| Compound | Space group | Method | Relative energy E_rel (reference: Fd-3m ordering) [meV/atom] |
|---|---|---|---|
| NbW | P4/mmm | PET-OMAD-S (machine-learned potential) | 17.72 |